{"compound": "BiNO4", "space_group": "Aem2", "system": "2D sheet, 1-layer slab", "method": "DFT-LDA", "ionization energy [eV]": 8.38}
{"compound": "laitakarite (Bi4Se3)", "space_group": "R-3m", "system": "Si substituting for Bi (3-fold site), 1 in 16", "method": "r2SCAN+rVV10", "lattice constant a [Å]": 4.248, "lattice constant c [Å]": 40.63, "mean distance from the doped site to its 3 nearest neighbours [Å]": 2.679, "change in volume per atom [%]": -1.138}
{"compound": "Nb5Cr4Fe(101) surface", "space_group": "P4/mmm", "system": "t_film = 12.0 Å", "method": "HSE06 hybrid DFT", "net magnetic moment [μB/atom]": 0.70}
{"compound": "La2Au3ZnGa4", "space_group": "P-4m2", "method": "r2SCAN meta-GGA", "lattice constant a [Å]": 4.396, "lattice constant c [Å]": 10.63}
{"compound": "Mg4NiPtS8", "space_group": "C2/m", "method": "DFT (PBEsol)", "volume [Å³/atom]": 19.1}
{"compound": "MgZn2SSe2(11-20) surface", "space_group": "P3m1", "system": "t_film = 8.0 Å", "method": "AM05", "electron affinity [eV]": 3.21}
{"compound": "Ta2RuPt", "space_group": "I4/mmm", "system": "Mo-on-Ru substitution, 1 in every 8 substituted", "method": "r2SCAN meta-GGA", "substitution energy [eV]": 1.16}
{"compound": "Nb2CuZn3", "space_group": "P63/mmc", "method": "MACE-MPA-0 (machine-learned potential)", "formation energy [eV/atom]": -0.11}
{"compound": "KAuTe2(100) surface", "space_group": "P4/mbm", "system": "t_film = 8.0 Å", "method": "DFT (PBEsol)", "calculated smallest direct gap [eV]": 1.133}
{"compound": "MgBe2Te3", "space_group": "Cc", "system": "B substituting for Be (site 1 of 2), 1 in 12", "method": "r2SCAN meta-GGA", "substitution energy [eV]": 3.58}
{"compound": "CsPdF6", "space_group": "R-3m", "system": "Ir-on-Pd substitution, 1 in every 8 substituted", "method": "DFT (PBEsol)", "density of states within about 0.4 eV of the Fermi level [states/eV per atom]": 0.757, "spin polarisation near the Fermi level [%]": -16.88, "net spin moment of the cell [μB]": 3.331, "largest spin moment on one atom [μB]": 1.256}
{"compound": "Hf3ZrTaS10", "space_group": "P3m1", "system": "neutral S vacancy (site 4 of 10), 45-atom cell", "method": "DFT-LDA", "density of states within about 0.4 eV of the Fermi level [states/eV per atom]": 0.164}
{"compound": "Ca4SnTe5", "space_group": "I4/mmm", "system": "Sr-on-Ca substitution (site 1 of 2), doped with 12.5% strontium", "method": "DD-r2SCANH", "calculated widest gap near the Fermi level [eV]": 1.253, "calculated gap between filled and empty levels [eV]": 1.253}
{"compound": "ZnPbSe2", "space_group": "P4/mmm", "method": "r2SCAN meta-GGA", "density of states within about 0.4 eV of the Fermi level [states/eV per atom]": 0.200, "shear modulus (Hill average) [GPa]": 28.69, "Young's modulus (Hill average) [GPa]": 73.77, "energy of mixing from PbSe and ZnSe in the Fm-3m structure [meV/atom]": 182.2, "Poisson's ratio (Hill average)": 0.286, "longitudinal speed of sound in a polycrystal [km/s]": 3.626}
{"compound": "Mg2SeI2", "system": "S-on-Se substitution in a sheet, 1 in every 7 substituted", "method": "r2SCAN meta-GGA", "ionization energy [eV]": 6.46}
{"compound": "Tl2InN3O6", "space_group": "C2", "method": "rSCAN", "volume [Å³/atom]": 16.0}
{"compound": "BiSbSe2Te", "space_group": "P21/m", "system": "sheet, 1 layer", "method": "rVV10", "formation energy [eV/atom]": -0.16}
{"compound": "α-divanadium pentoxide(100) surface", "space_group": "Pmmn", "system": "t_film = 5.3 Å", "method": "DFT (PBEsol)", "ionization energy [eV]": 8.29}
{"compound": "ordered Zr0.5Ti0.5Se3", "space_group": "P-1", "method": "MS1", "remark": "doubtful: it includes the strain energy of another functional's geometry", "formation energy [eV/atom]": -0.98}
{"compound": "Mg3TiTa3N8", "space_group": "R-3m", "system": "neutral N-site vacancy (6-fold site), 30-atom cell, chemical potentials of the pure elements", "method": "r2SCAN+SOC", "formation energy [eV]": 3.91}
{"compound": "Ag4Sc4CdIn3Al4", "space_group": "Immm", "method": "PET-MAD-S 1.6 (machine-learned potential)", "volume [Å³/atom]": 19.3}
{"compound": "Au6Sn2Bi(001) surface", "space_group": "C2/c", "system": "t_film = 14.0 Å", "method": "r2SCAN+D3(BJ)", "work function [eV]": 4.30}
{"compound": "W4Mo2C3", "space_group": "Cm", "method": "HSE06 hybrid DFT", "calculated band gap [eV]": 0.00}
{"compound": "La3AuS6", "space_group": "P-1", "system": "(110) surface, 3.6 Å film", "method": "PBEsol+D3", "ionization energy [eV]": 5.16}
{"compound": "ScHfAg", "space_group": "Pnma", "method": "r2SCAN meta-GGA", "lattice constant a [Å]": 6.390, "lattice constant b [Å]": 3.191, "lattice constant c [Å]": 12.26, "density [g/cm³]": 8.804, "mean distance to the nearest neighbour [Å]": 2.986, "shortest distance between two atoms [Å]": 2.967}
{"compound": "Sc3In2AlN6", "space_group": "P2/m", "system": "neutral N-site vacancy (next to 2 In and 4 Sc), 24 atoms/cell", "method": "DFT (PBEsol)", "calculated widest gap near the Fermi level [eV]": 0.204, "calculated gap between filled and empty levels [eV]": 0.000}
{"compound": "Zr3PtCu2Al3", "space_group": "P-62m", "method": "r2SCAN+SOC", "calculated band gap [eV]": 0.00}
{"compound": "CsRbIn2O2", "space_group": "Cm", "system": "(010) surface, 7.1 Å film", "method": "HSE06 hybrid DFT", "remark": "doubtful: the cells may differ in a second way, such as a distortion that only some of them made, so their differences needn't come from the stated change", "ionization energy [eV]": 3.57}
{"compound": "ordered Mg0.25Cd0.25Zn0.5Te", "space_group": "I-4", "system": "vanadium-on-Zn substitution (site 1 of 2), 1 in every 8 substituted", "method": "HSE06 hybrid DFT", "remark": "doubtful", "calculated widest gap near the Fermi level [eV]": 1.435}
{"compound": "fluorite-type PtSn2(110) surface", "space_group": "Fm-3m", "system": "t_film = 11.4 Å", "method": "HSE06 hybrid DFT", "remark": "doubtful: it includes the strain energy of another functional's geometry", "surface energy [J/m2]": 0.68}
{"compound": "La2Ir2Cu", "space_group": "C2/m", "system": "neutral antisite Cu on the Ir sublattice, 30-atom cell, chemical potentials of the pure elements", "method": "r2SCAN+SOC", "remark": "doubtful: it includes the strain energy of another functional's geometry", "formation energy [eV]": 1.02}
{"compound": "Pt6AgIn", "space_group": "P4/mmm", "system": "neutral In-site vacancy, 32-atom cell, chemical potentials of the pure elements", "method": "TM", "remark": "doubtful: it includes the strain energy of another functional's geometry", "formation energy [eV]": 3.22}